Calculated properties

* single interstitial Co atom in a-MgAl₂O₄, E_F at midgap: HSE06 on r2SCAN geometries (remark: not checked against measurements; a learned potential made the glass) energetically favoured charge state 2 e
* amorphous Si2N2O with 1.7 NH2, 3.4 OH and 3.4 NH per nm², etch step (*O)Si(OH)3 + H2O(g) → *OH + Si(OH)4(g) (H2O breaking the last Si-O back bond; once the site has reacted with 2 H2O), at the Si that starts bonded to O at 1.62, O at 1.63, O at 1.63 and O at 1.68 Å, whose 1.68 Å bond breaks, 1.18 nm² cell: RPBE//r2SCAN+rVV10 (remark: not checked against measurements; one patch of a glass that a learned potential made; one site of one small amorphous model; the surface is metastable, as it has a lower form) adsorption energy of the pre-reaction complex (negative if exothermic) -0.12 eV
* elementary step Si₃H₈* ⟶ SiH₃SiH₂* + SiH₃* on NbSi₂(10-12) (Si termination) precovered with 7.8 CH₃O/nm², in-plane cell area 1.53 nm²: harmonic transition-state theory on optB88-vdW//rev-vdW-DF2 (remark: the same calculation in rev-vdW-DF2 missed its lab check on clean surfaces' barriers; the surface itself rearranges; an adsorbed state may be short-lived; it may split as it lands; only an estimate, as no saddle converged) log10(k_f/s⁻¹) at 200 °C -13.2, log10(k_f/s⁻¹) at 300 °C -8.5, log10(k_f/s⁻¹) at 400 °C -5.2
* hexagonal La₂O₃ (#164), complex of a Hf substitutional on La and a Zr substitutional on La (Hf_La–Zr_La), charge +1, spin 1/2, about Cs symmetry, nucleus: O with 1 Zr at 2.05 Å and 3 La at 2.44 to 2.80 Å, part of the defect, 2.05 Å from the atom with the most spin: r2SCAN on HSE06 geometries (remark: this charge is never the stable one) C_Q(¹⁷O) 0.82 MHz, spin-up minus spin-down electron count in the atom's Voronoi cell 0.014 electrons
* second intermediate in the aqueous cleavage of the Si-N bond of Si(NH2)(OH)2-NHSiH3 (a cluster model of silicon nitride) by HF2⁻ with NH4⁺, 3 further explicit waters, etchant at 1 mol/L, its parts already together, associative path; at this point: adduct: ωB97M-V/SMD//B3LYP-D4 WBI(Si–N_leaving) 0.45, IAO-derived charge of the silicon center 1.89 e, leaving N atom charge (IAO) -0.93 e, Wiberg bond index of the newly formed Si–F bond 0.57
* amorphous In₂O₃ (a-In₂O₃), O atom (bonded to 4 In; 3.27 Å from the defect) at interstitial H (charge -1; as a hydroxyl; nearest metals In at 2.6 Å, In at 2.7 Å, In at 2.7 Å, In at 2.9 Å and In at 3.5 Å): DFT-r2SCAN (remark: not checked against measurements; a learned potential made the glass; it may ionize in a larger cell; metals trap two of the electrons, and in HSE06 such forms are almost never as stable as charge +1; includes a lasting rearrangement of the glass; without the cell's charged background, about 0.2 eV higher per unit of positive charge; with the core hole its sign may differ) initial-state ΔBE(O 1s) vs. the O mean in the defect-free film -0.07 eV, O 1s binding energy shift without final-state effects, relative to the same atom in the absence of the defect 0.05 eV
* N adsorbed on clean Si(100)-p(2×2) with tilted dimers, 10.2 atoms/nm², reaction N(g) → N(surface), surface area of 1.18 nm² per cell: RPBE//r2SCAN+rVV10 (remark: r2SCAN+rVV10 missed its lab check on metals; a rebuilt layer, which a real surface needn't reach) average ΔE of reaction over the coverage range from zero to the present coverage -6.03 eV
* ordered Hf₀.₅Zr₀.₅O₂ (#7), complex of a Sr substitutional on Hf and an Y substitutional on Hf (Sr_Hf–Y_Hf), ordered alloy, lowest-energy configuration for each charge state: DD-r2SCAN (remark: the pair may not be bound; not checked against measurements) relaxation volume (charge state -3, electron reservoir at the VBM) 24.0 Å^3, relaxation volume for q = -3, E_F at the CBM 17.5 Å^3, linear strain dependence of the formation energy under in-plane biaxial tension on (001), defect charge -3, Fermi level pinned at the valence band edge -400 meV/%, strain derivative of the defect formation energy under uniaxial tension along [100], charge state -3, Fermi level at the VBM -44 meV/%
* the reaction SiCl2N(CH3)2* → SiClN(CH3)2* + Cl* on Si-terminated HfSi(210) (axes b < c < a): RPBE//rev-vdW-DF2 forward activation barrier from the adsorbed reactant 0.00 eV
* interstitial O near the interface of SiO2 on Si0.75Ge0.25(110) strained to Si, 3.3 Å into the amorphous SiO2 from interface 1, bonded to 2 Si at charge 0, bonded to 2 Si at charge -2, Fermi level at the VBM of Si0.75Ge0.25, against O2 molecules: HISS (remark: one site in one model; its rebonding leaves an atom further out short of a bond; not checked against measurements) defect formation energy in charge state -1 -1.83 eV
* gas-phase dissociative electron attachment e⁻ + AlF3(PMe3) → AlF2(PMe3) + F⁻: CCSD(T)//ωB97X-D3(BJ) (remark: not checked against measurements) thermodynamic energy threshold E_thr at 0 K 3.80 eV
* amorphous indium gallium zinc oxide with an atomic ratio of In:Ga:Zn = 4:1:1, In atom (bonded to 6 O; 3.60 Å from the defect) at an O vacancy (charge +2; the missing O was bonded to 3 In and 1 Ga; nearest metals Ga at 2.3 Å, In at 2.6 Å, In at 2.6 Å, In at 2.6 Å and Zn at 2.7 Å): DFT-r2SCAN (remark: not checked against measurements; a learned potential made the glass; without the cell's charged background, about 0.2 eV higher per unit of positive charge; with the core hole its sign may differ) initial-state ΔBE(In 1s) vs. the In mean in the defect-free film -0.04 eV, In 1s binding energy shift without final-state effects, relative to the same atom in the absence of the defect 0.10 eV
* orthorhombic Hf0.5Zr0.5O2(100) on amorphous SiO2, Zr atom (bonded to 6 O at 2.02 to 2.32 Å; 2.2 Å from the defect's centre; 6.3 Å into the orthorhombic Hf0.5Zr0.5O2 from the interface) at an O vacancy (charge 0; 4.5 Å into the orthorhombic Hf0.5Zr0.5O2 from the interface) in a stack: PBEsol ΔSCF on HSE06 geometries (remark: atoms' shifts narrowly missed their lab check; one small model of the interface; the alloy is an ordered stand-in) Zr 3d core-level shift relative to the same atom in the defect-free structure -0.79 eV, Zr 3d ΔBE, initial-state part (with defect minus without, same atom) -0.29 eV, Zr 3d chemical shift due to final-state effects, relative to the same atom in the defect-free system -0.50 eV
* alpha-Al2O3 (R-3c), Y on Al's site next to Zr on Al's site, charge -1, spin 1, about C1 symmetry, nucleus: Al with 6 O at 1.73 to 2.05 Å, 3.64 Å from the atom with the most spin: PBEsol on HSE06 geometries (remark: the isotropic part lacks core polarization) isotropic hyperfine parameter a for ²⁷Al 12.0 MHz, axial part b of the aluminum-27 hyperfine interaction (A∥ = A_iso + 2b) 0.69 MHz
* Ru monomer at an A step (square microfacet) on Os(0001): transition-state theory on r2SCAN+rVV10 (remark: this method missed its lab check on barriers) hop frequency per pathway along the bottom of the step at 25 °C 3.2e-09 s⁻¹, hop frequency per pathway along the bottom of the step at 100 °C 6.2e-05 s⁻¹, hop frequency per pathway along the bottom of the step at 250 °C 4.8 s⁻¹, hop frequency per pathway along the bottom of the step at 400 °C 2500 s⁻¹
* bare Mo(110), N atom (in C4H11NSi; bonded to 2 C and Si, and to Mo of the surface) of reacted SiH3(NEt2) (split into C4H11NSi (on Mo) and 2 × H (on Mo)), coverage 0.89 per nm²: RPBE ΔSCF on r2SCAN+rVV10 geometries (remark: not checked against measurements; other products may be lower) core-level N 1s binding-energy shift (relative to N bonded to 2 C and Si in gaseous SiH3(NEt2), after adding the adsorbate-free surface's work function) -0.45 eV